Calculated properties

With r²SCAN+rVV10 + harmonic transition-state theory on rescaled r²SCAN geometries and vibrations, we obtain for interstitial Cl (Clᵢ) diffusion in cubic NiAl (Pm3̄m, #221) (remark: not checked against measurements; the small cell strains the interstitial, raising its energy; the small cell strains the saddle, raising its energy; most of the impurity would be trapped at vacancies, so a measured diffusivity would be lower) a log₁₀[D(100 °C)/(m² s⁻¹)] of -10.7, a log₁₀[D(400 °C)/(m² s⁻¹)] of -9.0, a log₁₀[D(800 °C)/(m² s⁻¹)] of -8.3, a diffusion activation energy Q (from the slope of the Arrhenius plot at 400 °C) of 0.28 eV and a log10 of the diffusion pre-exponential factor D0 (m²/s) at 400 °C of -7.0.
Calculations on amorphous oxide of indium and tin, metal atomic ratio 9:1 with r²SCAN (remark: a learned potential made the glass; not checked against measurements; sensitive to soft modes) yield an ionic part of the static dielectric constant of 13.4.
Calculations on an In atom (bonded to 6 O at 2.07 to 2.33 Å) in amorphous In-Ga-Zn oxide (In:Ga:Zn = 10:1:1) (defect-free, quenched sample 1) with LAK on r²SCAN geometries (remark: such values missed their lab check, which had only other elements; a learned potential made the glass) yield a ¹¹⁵In quadrupolar coupling constant C_Q of 152 MHz.
Calculations on SiH₃⁻ formation from Si(SiH₃)Cl by gas-phase DEA with loss of neutral SiCl with ωB97M-V//ωB97X-D3(BJ) (remark: not checked against measurements) yield a reaction threshold energy from thermochemistry at 0 K of 1.03 eV.
With transition-state theory on ωB97M-V//r²SCAN+rVV10, we obtain for ethanol adsorbed on β-phase Si₃N₄(0001) covered by 6.0 OH and 6.0 NH per nm² (cell footprint 1.50 nm², gas pressure set to 10 Pa) (remark: not checked against measurements; the slab has a lower form) a base-10 logarithm of the equilibrium fractional coverage of the intact adsorbate at 250 °C, without reactions of -5.9.
With ωB97M-V//ωB97X-D3(BJ), we obtain for the gas-phase dissociation AlH(vinyl) → AlH + C2H3 (remark: not checked against measurements) a ΔE_diss(0 K) of 2.20 eV.
Calculations on a two-atom system of uncharged Tc and Cs in free space (lowest-energy state found, classical scattering from the repulsive branch, Cs incident on Tc at rest, as a function of laboratory energy) with scalar-relativistic r²SCAN (remark: not checked against measurements) yield a Sn at 236 eV of 635 eV Å², a Sn at 707 eV of 1230 eV Å², a Sn at 2357 eV of 2270 eV Å² and a Sn at 7072 eV of 3690 eV Å².
Calculations on the Mo₃Si(110) slab with one W atom substituted at the Mo site 0.6 Å below its Si-terminated surface with rev-vdW-DF2 yield a W height above the topmost atoms of the clean surface of -0.58 Å, an off-center displacement of W of 0.02 Å, a r(W–nearest Mo) of 2.50 Å, a r(W–nearest Si) of 2.61 Å, an AIM atomic charge q_W of 0.28 e and a largest host-lattice atomic displacement u_max of 0.02 Å.
With r²SCAN+rVV10//rev-vdW-DF2, we obtain for the splitting of SiHN(CH₃)₂* into N(CH₃)₂* and SiH* on the tetragonal WSi₂(112) surface with silicon as the outermost layer (remark: the same calculation in rev-vdW-DF2 missed its lab check; the surface itself rearranges) a transition-state energy relative to the adsorbed reactant of 0.11 eV.
With RPBE ΔSCF on r²SCAN+rVV10 geometries, we obtain for an I atom (bonded to Si) of intact adsorbed SiH2I2 on CoSi₂(111) (bare, Si-Co-Si termination) (surface coverage 0.91 nm⁻²) (remark: its lab check passed, but had no case like this; at best metastable, as a reacted form is lower) an I 3d5/2 BE (vs. EF, one-point calibration to experiment) of 620.37 eV.
With HSE06 on r²SCAN geometries, we obtain for an O atom (bonded to 2 In and 1 Ga; 3.15 Å from the defect) at an O vacancy (charge +2; the missing O was bonded to 1 In, 1 Ga and 1 Zn; nearest metals In at 2.3 Å, Zn at 2.4 Å, Ga at 2.8 Å, In at 3.1 Å and Ga at 3.4 Å) in InGaZnO₄ in a low-density amorphous state at 5.24 g/cm³ (remark: such values missed their lab check; a learned potential made the glass) a ¹⁷O quadrupole coupling C_Q (eQV_zz/h) of 4.99 MHz.
With transition-state theory on optB88-vdW//r²SCAN+rVV10, we obtain for bis(diethylamino)silane adsorbed on a full inhibitor layer of (dimethylamino)trimethylsilane (bound by SiMe3(NMe2) → SiC5H14N* + ½ H2; 2.0 per nm²) on clean (110) facet of W (cell footprint 1.48 nm², gas pressure set to 10 Pa) (remark: not checked against measurements; it binds more strongly between the inhibitors; rates may be too high at low temperature; with estimated vibrations) a base-10 logarithm of the equilibrium fractional coverage of the intact adsorbate at 250 °C, without reactions of -7.7.
Calculations on one Pt atom on a free-standing pristine HfS₂ monolayer with the octahedral 1T structure with RPBE on r²SCAN+rVV10 geometries (remark: the same calculation in r2SCAN+rVV10 missed its lab check) yield an E_ads at the most favorable site, referenced to the isolated atom, positive for binding of 3.59 eV.
With r²SCAN, we obtain for interstitial O in TaSi2 (P6222) (remark: not checked against measurements) a formation energy above that of the most favorable O site, at the Ta-rich extreme where the formation energy of a native defect falls to zero of 0.79 eV, a formation energy above that of the most favorable O site, at the Si-rich extreme where the formation energy of a native defect falls to zero of 1.74 eV and an E_f − E_f,min for O sites at mid-range chemical potentials of 0.00 eV.
With HSE06-D3(BJ)//r²SCAN+rVV10, we obtain for a neutral Zn atom on Ga's site in bare GaAs(111)B-(2×2) (surface cell area 1.66 nm²) (remark: r2SCAN+rVV10 missed its lab check; may include the trapping of the dopant's carrier) an E_seg (layer 6 → layer 2), negative if favorable of -0.09 eV and an energy change on moving the atom from the sixth to the fourth layer of -0.02 eV.
Calculations on the dissociation of gaseous NbCl₅(CO) into NbCl₅ and CO with ωB97M-V//ωB97X-D3(BJ) (remark: not checked against measurements) yield a ΔE_diss(0 K) of 0.30 eV.